Simulation summary

SnCa2Se3 (No. 164) by HSE06 → ΔH_f -1.58 eV per atom
Ni2PdTaGe2 (No. 99) by LDA (remark: doubtful: it includes the strain energy of another functional's geometry) → ΔH_f -0.37 eV per atom
Ga2In2PSb3 (No. 156) by r²SCAN+rVV10 (remark: doubtful: it includes the strain energy of another functional's geometry) → ΔH_f -0.20 eV per atom
Cd2Mg2STe3 (No. 8) by WC → ΔH_f -0.66 eV per atom
TaNb2V2 (Cm) by PET-MAD-S 1.6 (machine-learned potential) → ΔH_f 0.03 eV per atom
AlIn4PAs4 (No. 160) by HSE06 → ΔH_f -0.39 eV per atom
Mg3Ba3SbAs2H3 (No. 146) by PBEsol → ΔH_f -0.82 eV per atom
Tl2AlIr3Mn3Ta3 (No. 44) by HSE06 → ΔH_f 0.07 eV per atom
Ga7P3Bi3Sb (No. 160) by r2SCAN → ΔH_f -0.15 eV per atom
NbTi2InB (P4/mmm) by TM → ΔH_f -0.35 eV per atom
Ag2GeSiS4 (No. 42) by revTPSS (remark: doubtful: it includes the strain energy of another functional's geometry) → ΔH_f -0.27 eV per atom
AuCs4IBrCl (No. 10) by r2SCAN → ΔH_f -1.64 eV per atom
Y2H2Se3S (No. 6) by MACE-MPA-0+D3(BJ) (machine-learned potential) → ΔH_f -1.27 eV per atom
Sn3MgS2Se2 (No. 160) by LDA (remark: doubtful: it includes the strain energy of another functional's geometry) → ΔH_f -0.67 eV per atom
AlAgSe2O8 (No. 12) by r2SCAN → ΔH_f -1.17 eV per atom
SnCdPb3S5 (No. 160) by SCAN (remark: doubtful: it includes the strain energy of another functional's geometry) → ΔH_f -0.58 eV per atom